Computed values

We ran HSE06 on an O vacancy with added 2 F near the interface of amorphous Al2O3 on amorphous InGaZnO4 (1.5 Å into the amorphous InGaZnO4 from interface 1) (remark: one site in one model; a nearby site is lower; a lower state of another sort isn't counted; a lower structure may be missing; not checked against measurements) and found that its binding energy (positive if bound) relative to 2 separate atoms of interstitial F 6.3 Å into the amorphous InGaZnO4 (Fermi level at the VBM of amorphous InGaZnO4) is -3.12 eV and its binding energy (positive if bound) relative to 2 separate atoms of interstitial F 6.3 Å into the amorphous InGaZnO4 (Fermi level at mid-gap of amorphous InGaZnO4) is 2.13 eV.